Calculated properties

compound & system & theory & remark & result \\
\hline
amorphous Si3N4 with 4.3 NH2 and 4.3 NH per nm² & reaction N-H* + MoCl5 → N-MoCl4* + HCl at a full inhibitor layer of benzoic acid (bound by PhCOOH + NH2* → C7H5O2* + NH3; 4.3 per nm²), less one molecule per cell,, 1.16 nm² cell, gas at 10 Pa & transition-state theory on optB88-vdW//r2SCAN+rVV10 & not checked against measurements; its edge-sharing tetrahedra may be unusually reactive; one patch of a glass that a learned potential made; the slab has a lower form; with estimated vibrations & common logarithm of the net per-site reaction rate in s⁻¹ at 250 °C, competition from other reactions ignored -14.3; common logarithm of the net per-site reaction rate in s⁻¹ at 400 °C, competition from other reactions ignored -11.6; common logarithm of the net per-site reaction rate in s⁻¹ at 550 °C, competition from other reactions ignored -9.8 \\
methylated amorphous SiO$_{2}$ with 2.8 × 10¹⁴ Si-CH$_{3}$/cm² and 1.4 × 10¹⁴ OH/cm² (SiOCH model) & reaction [CH3O3S]* + Ru(EtCp)2 → EtCp* + [CH3O3S]Ru(EtCp) (Ru(EtCp)2 = bis(ethylcyclopentadienyl)ruthenium) at a full inhibitor layer of methanesulfonic acid (bound by MeSO3H + OH* → CH3SO3* + H2O; 0.7 per nm²), 1.45 nm² cell, gas at 10 Pa & transition-state theory on ωB97M-V//r2SCAN+rVV10 & not checked against measurements; a higher saddle may lie on the way; from a constrained structure, not a true saddle; one patch of a glass that a learned potential made; the slab may have a lower form; with estimated vibrations & common logarithm of the net per-site reaction rate in s⁻¹ at 150 °C, competition from other reactions ignored -41.7; common logarithm of the net per-site reaction rate in s⁻¹ at 250 °C, competition from other reactions ignored -33.9; common logarithm of the net per-site reaction rate in s⁻¹ at 350 °C, competition from other reactions ignored -28.7 \\
amorphous Ta2O5 with 4.7 OH per nm² & reaction O-H* + HfCl4 → O-HfCl3* + HCl at a full inhibitor layer of trimethoxy(propyl)silane (bound by Si(nPr)(OMe)3 + H* → SiC5H13O2* + CH4O; 1.6 per nm²), 1.27 nm² cell, gas at 10 Pa & transition-state theory on HSE06-D3(BJ)//r2SCAN+rVV10 & not checked against measurements; one patch of a glass that a learned potential made; the slab has a lower form; with estimated vibrations & common logarithm of the net per-site reaction rate in s⁻¹ at 150 °C, competition from other reactions ignored 3.7; common logarithm of the net per-site reaction rate in s⁻¹ at 250 °C, competition from other reactions ignored 4.1; common logarithm of the net per-site reaction rate in s⁻¹ at 350 °C, competition from other reactions ignored 4.1 \\
Cu(111) (clean surface) & reaction HfCp(NMe2)3 → Hf(C5H5)(NMe2)2* + NMe2* (HfCp(NMe2)3 = (cyclopentadienyl)tris(dimethylamido)hafnium) at a full inhibitor layer of trichloro(propyl)silane (bound by Si(nPr)Cl3 → SiC3H7Cl2* + Cl*; 2.0 per nm²), 1.48 nm² cell, gas at 10 Pa & transition-state theory on r2SCAN+rVV10 & not checked against measurements; a product has no bond to the surface, and might desorb; an unconfirmed saddle; other bonds change too; the inhibitors move aside, over an unknown barrier; the product can fall back, so it assumes a further step that takes 1 s; with estimated vibrations & common logarithm of the net per-site reaction rate in s⁻¹ at 150 °C, competition from other reactions ignored -16.2; common logarithm of the net per-site reaction rate in s⁻¹ at 250 °C, competition from other reactions ignored -14.8; common logarithm of the net per-site reaction rate in s⁻¹ at 350 °C, competition from other reactions ignored -15.1 \\
Ru(0001) (clean surface) & reaction [C2H3O2]* + Ti(NMe2)4 → NMe2* + [C2H3O2]Ti(NMe2)3* (Ti(NMe2)4 = tetrakis(dimethylamido)titanium) at a full inhibitor layer of acetic acid (bound by AcOH → C2H3O2* + ½ H2; 7.6 per nm²), less one molecule per cell,, 1.57 nm² cell, gas at 10 Pa & transition-state theory on rev-vdW-DF2//r2SCAN+rVV10 & not checked against measurements; a chelated product may be lower; a product has no bond to the surface, and might desorb; the product can fall back, so it assumes a further step that takes 1 s; with estimated vibrations & common logarithm of the net per-site reaction rate in s⁻¹ at 150 °C, competition from other reactions ignored -30.3; common logarithm of the net per-site reaction rate in s⁻¹ at 250 °C, competition from other reactions ignored -25.9; common logarithm of the net per-site reaction rate in s⁻¹ at 350 °C, competition from other reactions ignored -24.1 \\
W(110) (clean surface) & reaction C2H3O2* + H2 → AcOH + H* at a full inhibitor layer of acetic acid (bound by AcOH → C2H3O2* + ½ H2; 7.4 per nm²), 1.48 nm² cell, gas at 10 Pa & transition-state theory on r2SCAN+rVV10 & this method missed its lab check on layers' densities and losses; the loss may only thin the layer & common logarithm of the net per-site reaction rate in s⁻¹ at 150 °C, competition from other reactions ignored -17.1; common logarithm of the net per-site reaction rate in s⁻¹ at 250 °C, competition from other reactions ignored -13.2; common logarithm of the net per-site reaction rate in s⁻¹ at 350 °C, competition from other reactions ignored -10.5; common logarithm of the net per-site reaction rate in s⁻¹ at 450 °C, competition from other reactions ignored -8.6 \\
a-Al$_{2}$O$_{3}$ with 7.2 F/nm² & reaction F* + SiMe3(NMe2) → NMe2* + SiMe3F (SiMe3(NMe2) = (dimethylamino)trimethylsilane), 1.11 nm² cell, gas at 10 Pa & transition-state theory on optB88-vdW//r2SCAN+rVV10 & r2SCAN+rVV10 missed its lab check on sticking probabilities; one patch of a glass that a learned potential made; other bonds change too; the slab has a lower form & common logarithm of the net per-site reaction rate in s⁻¹ at 150 °C, competition from other reactions ignored -9.6; common logarithm of the net per-site reaction rate in s⁻¹ at 250 °C, competition from other reactions ignored -4.3; common logarithm of the net per-site reaction rate in s⁻¹ at 350 °C, competition from other reactions ignored -1.7; common logarithm of the net per-site reaction rate in s⁻¹ at 450 °C, competition from other reactions ignored -1.6 \\
a-HfO$_{2}$ slab with 6.7 surface OH per nm² & reaction O-H* + HfCl4 → O-HfCl3* + HCl at a full inhibitor layer of CF3COOH (bound by CF3COOH + OH* → C2O2F3* + H2O; 4.2 per nm²), less one molecule per cell,, 1.19 nm² cell, gas at 10 Pa & transition-state theory on ωB97M-V//r2SCAN+rVV10 & not checked against measurements; from a constrained structure, not a true saddle; one patch of a glass that a learned potential made; the products lie above the transition state; with estimated vibrations & common logarithm of the net per-site reaction rate in s⁻¹ at 150 °C, competition from other reactions ignored -0.8; common logarithm of the net per-site reaction rate in s⁻¹ at 250 °C, competition from other reactions ignored -0.7; common logarithm of the net per-site reaction rate in s⁻¹ at 350 °C, competition from other reactions ignored -0.7 \\
Mo(110) (clean surface) & reaction MoO2Cl2 → MoO2Cl* + Cl* at a full inhibitor layer of butanal (bound by butanal → C4H7O* + ½ H2; 5.9 per nm²), 1.54 nm² cell, gas at 10 Pa & transition-state theory on rev-vdW-DF2//r2SCAN+rVV10 & not checked against measurements; from a constrained structure, not a true saddle; the adsorbed precursor is ionized, so this holds only at about one per cell; the inhibitors move aside, over an unknown barrier; the product can fall back, so it assumes a further step that takes 1 s; with estimated vibrations & common logarithm of the net per-site reaction rate in s⁻¹ at 250 °C, competition from other reactions ignored -22.3; common logarithm of the net per-site reaction rate in s⁻¹ at 400 °C, competition from other reactions ignored -20.5; common logarithm of the net per-site reaction rate in s⁻¹ at 550 °C, competition from other reactions ignored -19.3 \\
amorphous Si2N2O with 1.7 NH2, 3.4 OH and 3.4 NH per nm² & reaction N-H* + PH3 → N-PH2* + H2, 1.18 nm² cell, gas at 10 Pa & transition-state theory on rev-vdW-DF2//r2SCAN+rVV10 & this method missed its lab check on sticking probabilities; its edge-sharing tetrahedra may be unusually reactive; one patch of a glass that a learned potential made; the slab has a lower form & common logarithm of the net per-site reaction rate in s⁻¹ at 150 °C, competition from other reactions ignored -22.7; common logarithm of the net per-site reaction rate in s⁻¹ at 250 °C, competition from other reactions ignored -18.4; common logarithm of the net per-site reaction rate in s⁻¹ at 350 °C, competition from other reactions ignored -15.4; common logarithm of the net per-site reaction rate in s⁻¹ at 450 °C, competition from other reactions ignored -13.3 \\
TiN(100) (clean surface) & reaction MoF6 → MoF6* (between the inhibitors) at a full inhibitor layer of bis(dimethylamino)dimethylsilane (bound by SiMe2(NMe2)2 → SiC4H12N* + C2H6N*; 1.1 per nm²), less one molecule per cell,, 1.78 nm² cell, gas at 10 Pa & transition-state theory on rev-vdW-DF2//r2SCAN+rVV10 & not checked against measurements; a lower path may exist; from a constrained structure, not a true saddle; the top may be a constrained point on the way into the layer; with estimated vibrations & common logarithm of the net per-site reaction rate in s⁻¹ at 250 °C, competition from other reactions ignored -15.8; common logarithm of the net per-site reaction rate in s⁻¹ at 400 °C, competition from other reactions ignored -9.1; common logarithm of the net per-site reaction rate in s⁻¹ at 550 °C, competition from other reactions ignored -4.7 \\
m-ZrO$_{2}$($\bar{1}$11) hydroxylated with 4.5 bridging OH nm⁻² & reaction MoO2Br2 → MoO2Br* + Br*, 1.33 nm² cell, gas at 10 Pa & transition-state theory on optB88-vdW//r2SCAN+rVV10 & r2SCAN+rVV10 missed its lab check on sticking probabilities; an approximate top, which may be no true saddle; an unconfirmed saddle; includes a rearrangement of the surface; the adsorbed molecule has a nearly broken bond; the product can fall back, so it assumes a further step that takes 1 s; with estimated vibrations & common logarithm of the net per-site reaction rate in s⁻¹ at 150 °C, competition from other reactions ignored -0.7; common logarithm of the net per-site reaction rate in s⁻¹ at 250 °C, competition from other reactions ignored -0.7; common logarithm of the net per-site reaction rate in s⁻¹ at 350 °C, competition from other reactions ignored -0.6; common logarithm of the net per-site reaction rate in s⁻¹ at 450 °C, competition from other reactions ignored -0.6 \\